With PET-MAD-S 1.6 (machine-learned potential), we obtain for ZrNbMo₂ in P2/m a Hill-averaged shear modulus G_H of 52.35 GPa, a Young's modulus (Voigt–Reuss–Hill average) of 140.3 GPa, a ν_VRH of 0.340, a v_L (polycrystal) of 4.948 km/s, a polycrystalline transverse sound velocity of 2.437 km/s and a θ_D from the mean sound velocity of 312.5 K.
Calculations on ordered Hf₀.₂₅Zr₀.₇₅O₂ in C222 with DFT (r2SCAN) yield a frequency of the lowest Γ-point optical mode (negative values denote imaginary frequencies) of 116.4 1/cm, a mean electronic dielectric constant ε_∞ of 4.059 and a polarization-averaged long-wavelength refractive index of 2.015.
Calculations on Ir2PtNi in Pmmm with PET-OMat-S (machine-learned potential) yield a V/N of 13.9 Å^3/atom.
Calculations on Pb2OS in P-4m2 with rVV10 yield a frequency of the lowest Γ-point optical mode (negative values denote imaginary frequencies) of -123.0 1/cm.